DFT results

When MoCl5 adsorbed on a full inhibitor layer of tris(dimethylamino)(methyl)silane (bound by SiMe(NMe2)3 + H* → SiC5H15N2* + C2H7N; 1.4 per nm²), less one molecule per cell, on amorphous SiO2 with 4.1 OH/nm² (1.45 nm² supercell) is calculated with HSE06-D3(BJ)//r2SCAN+rVV10 (remark: not checked against measurements; one patch of a glass that a learned potential made; the slab has a lower form), the adsorption energy of the intact molecule, negative when bound is -1.32 eV.
When an O atom (neighbours In at 1.97 Å (which has 5 O), In at 2.08 Å (6 O), In at 2.12 Å (6 O); 3.8 Å from the defect) at an O vacancy (charge +2; the missing O was bonded to 3 In and 1 Zn; nearest metals In at 2.1 Å, Zn at 2.5 Å, In at 2.6 Å, In at 2.6 Å and In at 3.5 Å) in amorphous In-Zn oxide (In:Zn = 1:1) is calculated with HSE06 on r2SCAN geometries (remark: such values missed their lab check; a learned potential made the glass; includes a lasting rearrangement of the glass), the C_Q (e²qQ/h) of ¹⁷O is 6.73 MHz and the asymmetry parameter of the nuclear quadrupole interaction is 0.43.
We ran DD-r2SCAN on Ru_Al in wurtzite AlN in P63mc (spin-polarized, total moment 0 μB at charge state +1 and 1 μB at charge state 0) (remark: such values missed their lab check) and found that its lattice relaxation energy in charge state +1, starting from the relaxed structure of charge state 0 is 0.82 eV, its electron–phonon coupling strength (Huang–Rhys factor) in charge state +1, from the geometry of charge state 0 is 12, its effective phonon energy ħΩ in charge state +1, along the +1/0 configuration coordinate is 63 meV, its lattice relaxation energy in charge state 0, starting from the relaxed structure of charge state +1 is 0.83 eV, its electron–phonon coupling strength (Huang–Rhys factor) in charge state 0, from the geometry of charge state +1 is 12 and its effective phonon energy ħΩ in charge state 0, along the +1/0 configuration coordinate is 61 meV.
We ran CCSD(T)//ωB97X-D3(BJ) on gaseous SiClBr2 (name: dibromochlorosilyl radical) and found that its adiabatic ionization energy is 7.65 eV.